First-principles data

Q: What does PBEsol on HSE06 geometries give for zirconium at the indium position complexed with the fluorine interstitial in bixbyite diindium trioxide (charge +1, spin 1/2, on the In site with 6 O at a mean 2.19 Å, about C1 symmetry, nucleus: In with 6 O at 2.09 to 2.23 Å, 2.13 Å from the atom with the most spin) (remark: a lower, rearranged state exists)?
A: The quadrupole coupling eQVzz/h of ¹¹⁵In is 133 MHz and the net spin on the atom (in its Voronoi cell) is -0.004 electrons.